DFT results

the reactant complex of the gas-phase ligand exchange TiHCpCl2 + AlH3 → TiH2CpCl + AlH2Cl (multiplicity: singlet) was studied in ωB97X-D3(BJ), where its r_Ti–Cl (bond cleaved in the reaction) equals 2.24 Å, its Mayer bond order for the titanium–chlorine bond that undergoes cleavage in the reaction equals 1.15, its r_Al–H (bond cleaved in the reaction) equals 1.69 Å, its Mayer bond order for the aluminum–hydrogen bond that undergoes cleavage in the reaction equals 0.48, its Ti-H internuclear distance for the bond formed in going from reactants to products equals 1.82 Å and its Mayer bond order (MBO) of the Ti–H bond created during the reaction equals 0.46.